RuPdSi₄ (R-3m), neutral vacant Ru site (Va_Ru), 24-atom simulation cell | PBEsol | mean outward NN displacement Δr around the defect: -0.163 Å | maximum host-atom displacement: 0.491 Å
Ge5SiN8 (R-3m), B substituting for Ge (4-fold site), 1 in 10 | r²SCAN | lattice parameter a: 5.692 Å | c-axis length: 13.96 Å | average distance from the dopant site to its 4 nearest neighbors: 1.733 Å | per-atom volume change ΔV/V_0: -3.286 %
TaNbCo4 (P-3m1) | SCAN (remark: doubtful: it includes the strain energy of another functional's geometry) | formation energy: -0.10 eV atom⁻¹
Co5Pd (Cm), neutral Pd-on-Co antisite (site 2 of 5), 36-atom cell | PBEsol | mean outward NN displacement Δr around the defect: 0.047 Å | maximum host-atom displacement: 0.079 Å
anti-CdI2-type Ti₂O, (11-20) surface plane, 4.5-Å-thick slab | SevenNet-l3i5 (machine-learned potential) | surface energy σ: 1.31 J/m²
RhCo2, (001) film, about 12 Å thick ({110} on the underlying cubic axes), with Pt for the outermost Co | PBE | electron work function: 5.25 eV
Mg₂SnSiN₄ (I-4), neutral interstitial Sn (Snᵢ), 32-atom simulation cell | PBEsol | maximum host-atom displacement: 1.658 Å
LiFeF4 (Cmmm) | PET-OMat-S (machine-learned potential) (remark: not the ground state) | incompressibility: 52 GPa
MgZn₂O₃ (Cmc2₁), (010) surface plane, 17.0-Å-thick slab | rigid-ion Morse (force field) | surface energy σ: 1.24 J/m²
BaZn2Sn2, (100) film, about 7 Å thick, with Na for the outermost Ba | WC | electron work function: 4.10 eV
AgAl₃ (R-3m), (010) surface plane, 7.2-Å-thick slab | r²SCAN | N(E) within ~0.2 eV of E_F: 0.273 states/eV per atom
stishovite (SiO2) (P42/mnm), (110) surface, 14.8 Å film | PBE+D3 (remark: doubtful: it includes the strain energy of another functional's geometry) | surface energy σ: 1.63 J/m² [expt.: SiO2 (phase not stated): mean surface energy = 0.307 J/m² (silica)]
MoSeTe (Cm), isolated sheet, thickness 1 layer | HSE06@PBE (remark: doubtful) | ionization potential: 4.86 eV
LiMg2Sn (Cm) | LDA | formation energy: -0.17 eV atom⁻¹
BaTe₃ (P-42₁m), (100) surface plane, 15.8-Å-thick slab | HSE06 (remark: doubtful: the k-mesh, or the interpolation on it, may be too coarse) | calculated direct band gap: 1.408 eV
W3MoSi8 (Cmmm), (010) surface, 7.9 Å film | PW91 (remark: doubtful: it includes the strain energy of another functional's geometry) | surface energy σ: 2.30 J/m²
In₂O₃ (C2/m), (110) surface plane, 12.7-Å-thick slab | PBEsol | EA: 5.07 eV [expt.: In2O3 (Ia-3): electron affinity = 4.5 eV]
Zr₂TiSnN₄Cl₄ (Fmm2), Ta incorporated on the Zr sublattice (Ta_Zr), sublattice concentration 1/6 | vdW-DF-C09 (remark: doubtful: it includes the strain energy of another functional's geometry) | energy of substitution: 1.29 eV
Cd₂SeTe (R3m), vanadium incorporated on the Cd sublattice (next to 3 Se and 1 Te), sublattice concentration 1/14 | PBEsol | lattice parameter a: 4.430 Å | c-axis length: 21.59 Å | average distance from the dopant site to its 4 nearest neighbors: 2.537 Å | per-atom volume change ΔV/V_0: -0.900 %
AsSbSe₂Te (R3m), isolated sheet, 2L | PET-OMat-S+D3(BJ) (machine-learned potential) | cleaving energy: 0.39 J/m²
Pd₂Au₃ (C2/m), (100) surface plane, 8.1-Å-thick slab | PBEsol | surface energy σ: 1.56 J/m²
orthorhombic CaCl₂ (Pnnm), (001) surface plane, 10.3-Å-thick slab | LDA | ionization potential: 6.95 eV
MgCdSSe (R3m), As substituting for S, 1 in 7 | PET-OMat-S (machine-learned potential) | energy of substitution: 2.15 eV
AlGaAs₂ (P3m1) | PBEsol | V/N: 22.7 Å³ per atom